Calculated properties

We ran DFT (PBEsol) on Hf2ZrTiN2 in P2/m (2 + 2 superlattice) and found that its heat of formation is -1.35 eV/atom.